Calculated properties

A Zn atom (bonded to 4 O; 3.94 Å from the defect) at an O vacancy holding one H (charge -1; as H on metal; the missing O was bonded to 4 Zn; nearest metals Zn at 1.8 Å, Zn at 1.8 Å, Zn at 2.0 Å, Zn at 2.2 Å and Ga at 3.1 Å) in amorphous Ga-Zn oxide (Ga:Zn = 1:2) was studied in r²SCAN (remark: such values missed their lab check; a learned potential made the glass; it may ionize in a larger cell; metals trap two of the electrons, and in HSE06 such forms are almost never as stable as charge +1), where its C_Q(⁶⁷Zn) equals -18.3 MHz and its EFG asymmetry parameter η equals 0.53.
Within r²SCAN, a Zn atom (bonded to 4 O; 2.97 Å from the defect) at an O vacancy holding two H (charge +2; as one H on metal and a hydroxyl; the missing O was bonded to 3 In; nearest metals In at 2.0 Å, In at 2.3 Å, In at 2.7 Å, Zn at 2.8 Å and In at 3.5 Å) in amorphous InZnO_x (In/Zn = 5/1) (remark: such values missed their lab check; a learned potential made the glass) is found to have a C_Q(⁶⁷Zn) of -24.9 MHz and an EFG asymmetry parameter η of 0.66.
Within HSE06 on r2SCAN geometries, a Zn atom (bonded to 4 O; 3.75 Å from the defect) at an O vacancy (charge 0; the missing O was bonded to 1 In, 1 Ga and 1 Zn; nearest metals Ga at 1.5 Å, In at 1.8 Å, Zn at 2.5 Å, Ga at 3.3 Å and Ga at 3.5 Å) in amorphous In-Ga-Zn oxide (In:Ga:Zn = 1:4:1) (remark: such values missed their lab check; a learned potential made the glass) is found to have a C_Q(⁶⁷Zn) of -18.2 MHz.
Within HSE06 on r2SCAN geometries, a Zn atom (bonded to 4 O; 3.81 Å from the defect) at an O vacancy (charge 0; the missing O was bonded to 1 In and 2 Ga; nearest metals Ga at 1.5 Å, Ga at 1.8 Å, In at 2.9 Å, In at 2.9 Å and Zn at 3.2 Å) in amorphous In-Ga-Zn-O (In:Ga:Zn = 1:2:1) (remark: such values missed their lab check; a learned potential made the glass) is found to have a C_Q(⁶⁷Zn) of -16.2 MHz.
Within LAK on r2SCAN geometries, a Zn atom (bonded to 4 O at 1.98 to 2.05 Å) in amorphous In-Ga-Zn-O (In:Ga:Zn = 5:1:3) (pristine structure from quench run 5) (remark: such values missed their lab check; a learned potential made the glass; the sign means little, as η is near 1) is found to have a C_Q(⁶⁷Zn) of 16.3 MHz.
A Zn atom (bonded to 4 O; 2.36 Å from the defect) at an O vacancy holding one H (charge -1; as H on metal; the missing O was bonded to 1 In and 2 Zn; nearest metals Zn at 1.6 Å, Zn at 1.8 Å, In at 1.8 Å, In at 2.8 Å and Zn at 2.8 Å) in amorphous In-Ga-Zn-O (In:Ga:Zn = 1:1:4) was studied in HSE06 on r2SCAN geometries (remark: such values missed their lab check; a learned potential made the glass; metals trap two of the electrons, and in HSE06 such forms are almost never as stable as charge +1), where its C_Q(⁶⁷Zn) equals -32.3 MHz.
A Zn atom (bonded to 5 O at 1.94 to 2.22 Å) in amorphous InZnO_x (In/Zn = 1/1) (pristine structure from quench run 7) was studied in r2SCAN with semicore states (remark: such values missed their lab check; a learned potential made the glass; the sign means little, as η is near 1), where its C_Q(⁶⁷Zn) equals 30.7 MHz.
Within HSE06 on r2SCAN geometries, a Zn atom (bonded to 4 O; 3.58 Å from the defect) at an O vacancy holding one H (charge +1; as H on metal; the missing O was bonded to 2 In and 2 Zn; nearest metals Zn at 1.9 Å, In at 2.3 Å, Zn at 2.6 Å, In at 2.7 Å and Zn at 3.1 Å) in amorphous InZnO_x (In/Zn = 1/2) (remark: such values missed their lab check; a learned potential made the glass) is found to have a C_Q(⁶⁷Zn) of 25.9 MHz.
Within LAK on r2SCAN geometries, a Zn atom (bonded to 4 O at 1.93 to 2.00 Å) in amorphous In-Ga-Zn-O (In:Ga:Zn = 3:1:1) (pristine structure from quench run 6) (remark: such values missed their lab check; a learned potential made the glass) is found to have a C_Q(⁶⁷Zn) of -5.8 MHz.
A Zn atom (neighbours O at 1.91, 1.98, 2.01 and 2.04 Å; nearest metal Ga at 2.87 Å; 2.41 Å from the defect) at interstitial H (charge +1; as a hydroxyl; nearest metals Zn at 2.4 Å, Zn at 2.4 Å, Zn at 2.5 Å, In at 2.8 Å and Ga at 2.8 Å) in amorphous In-Ga-Zn-O (In:Ga:Zn = 1:3:6) was studied in HSE06 on r2SCAN geometries (remark: such values missed their lab check; a learned potential made the glass; includes a lasting rearrangement of the glass), where its C_Q(⁶⁷Zn) equals -22.1 MHz and its EFG asymmetry parameter η equals 0.66.
A Zn atom (bonded to 4 O; 3.29 Å from the defect) at interstitial H (charge -1; as H on metal; nearest metals Ga at 1.5 Å, Ga at 3.3 Å, Zn at 3.3 Å, Ga at 3.3 Å and Ga at 3.4 Å) in amorphous GaZnO_x (Ga/Zn = 2/1) was studied in LAK on r2SCAN geometries (remark: such values missed their lab check; a learned potential made the glass; usually not the lowest form at this charge; includes a lasting rearrangement of the glass), where its C_Q(⁶⁷Zn) equals 28.4 MHz.
Within LAK on r2SCAN geometries, a Zn atom (bonded to 3 O and 1 H; to 4 O without the defect; 1.72 Å from the defect) at an O vacancy holding one H (charge -1; as H on metal; the missing O was bonded to 2 Ga and 1 Zn; nearest metals Ga at 1.4 Å, Ga at 1.6 Å, Zn at 1.7 Å, Zn at 3.2 Å and Zn at 3.3 Å) in amorphous Ga-Zn oxide (Ga:Zn = 1:5) (remark: such values missed their lab check; a learned potential made the glass; it may ionize in a larger cell; metals trap two of the electrons, and in HSE06 such forms are almost never as stable as charge +1) is found to have a C_Q(⁶⁷Zn) of 21.7 MHz.
Within r²SCAN, a Zn atom (bonded to 4 O; 3.34 Å from the defect) at an O vacancy holding one H (charge -1; as H on metal; the missing O was bonded to 1 Ga and 2 Zn; nearest metals Zn at 1.2 Å, Zn at 1.8 Å, Ga at 1.9 Å, Zn at 3.3 Å and Ga at 3.8 Å) in underdense amorphous InGaZnO4 of density 5.53 g/cm³ (remark: such values missed their lab check; a learned potential made the glass; it may ionize in a larger cell; metals trap two of the electrons, and in HSE06 such forms are almost never as stable as charge +1) is found to have a C_Q(⁶⁷Zn) of -28.1 MHz and an EFG asymmetry parameter η of 0.72.
Within r2SCAN with semicore states, a Zn atom (bonded to 4 O at 1.88 to 2.03 Å) in amorphous In-Ga-Zn-O (In:Ga:Zn = 5:1:6) (pristine structure from quench run 7) (remark: such values missed their lab check; a learned potential made the glass; the sign means little, as η is near 1) is found to have a C_Q(⁶⁷Zn) of 13.4 MHz.
A Zn atom (bonded to 4 O; 2.37 Å from the defect) at interstitial H (charge +1; as a hydroxyl; nearest metals Zn at 2.4 Å, Zn at 2.4 Å, Zn at 2.4 Å, Zn at 2.7 Å and Ga at 2.7 Å) in amorphous GaZnO_x (Ga/Zn = 1/1) was studied in LAK on r2SCAN geometries (remark: such values missed their lab check; a learned potential made the glass), where its C_Q(⁶⁷Zn) equals -28.2 MHz.
Within HSE06 on r2SCAN geometries, a Zn atom (bonded to 3 O and 1 H; to 4 O without the defect; 1.86 Å from the defect) at an O vacancy holding two H (charge 0; as two H on metals; the missing O was bonded to 4 Zn; nearest metals Zn at 1.7 Å, Zn at 2.0 Å, Zn at 2.1 Å, Zn at 2.6 Å and In at 3.1 Å) in amorphous InZnO_x (In/Zn = 1/5) (remark: such values missed their lab check; a learned potential made the glass) is found to have a C_Q(⁶⁷Zn) of 31.0 MHz.